Formula & Case & Functional & Remark & Fermi level, counted upwards from the conduction band minimum, at which the ion takes two electrons and parts into a neutral O vacancy and a distant ion (charge +1) [eV] \\
\hline
F_O in low-density a-InGaZnO$_4$ (4.75 g/cm³) & first shell of the O site before the defect is introduced: Ga at 1.82 Å, In at 2.15 and 2.16 Å & HISS & a learned potential made the glass; not checked against measurements; one site in one model & -0.14 \\